AlLaGe (P6₃/mmc), Hf_{La} (site 1 of 2), 1/12 substitution | optB88-vdW | mean density of states in a window of roughly ±0.4 eV centred on EF: 0.346 states/eV per atom
IrTaSi (Pnma), Mn_{Ta}, 1/8 substitution | DFT-LDA | mean density of states in a window of roughly ±0.4 eV centred on EF: 0.423 states/eV per atom | spin polarization around the Fermi energy: 7.60 % | total spin magnetic moment of the cell: 2.723 μB | maximum site-projected spin moment: 2.957 μB
HfZr3 (Pmm2), neutral Zr vacancy (site 3 of 3), 32-atom cell | DFT (PBEsol) | mean density of states in a window of roughly ±0.4 eV centred on EF: 1.083 states/eV per atom
SnInRu₂ (P4/mmm), neutral v_{Sn}, 32 atoms per supercell | SG4 | mean density of states in a window of roughly ±0.4 eV centred on EF: 0.951 states/eV per atom